Simulation summary

amorphous In-Ga-O with In:Ga = 3:1, O atom (bonded to 1 In and 2 Ga at 1.92 to 2.13 Å), melt-quench model no. 7, without defects | LAK on r2SCAN geometries (remark: such values missed their lab check; a learned potential made the glass) | quadrupole coupling C_Q of ¹⁷O: 2.47 MHz